Pd at the Σ5 (001) twist grain boundary in bcc Mo, substituting for Mo 0.4 Å from the boundary plane, one solute atom per 0.99 nm² | r2SCAN meta-GGA (remark: this method missed its lab check) | solute segregation energy, referenced to a substitutional site in bulk Mo (negative values favour segregation): -1.20 eV
AlN (101̄0) face with all top aluminum sites singly occupied by NH₂ and all top nitrogen sites singly occupied by hydrogen, N atom (in C3H10AlN2O; bonded to 2 H and N; accepting 2 H bonds from N) of the adsorbed product of the step N-AlMe(OiPr)* + N2H4 → N-Al(OiPr)(NHNH2)* + CH4 (earlier: AlMe2(OiPr) monomer binds at N-H and loses Me as CH4), at a coverage of 1.08/nm² | r2SCAN ΔSCF on r2SCAN+rVV10 geometries (remark: not checked against measurements; the product may have lower forms) | N 1s CLS vs. the N site with 2 H and one N as bonded neighbors in gas-phase N₂H₄: -1.56 eV | initial-state N 1s binding energy shift with respect to N bound to 2 H and another N in gaseous N₂H₄: 0.13 eV | final-state contribution to the N 1s core-level shift relative to N bonded to 2 H and N in gas-phase N₂H₄: -1.69 eV